Calculated properties

At the r²SCAN level, ScNbP2 in No. 166 shows a density of states within about 0.2 eV of the Fermi energy of 0.370 states/eV per atom and an avg. Fermi velocity v_F of 4.938 10⁵ m/s.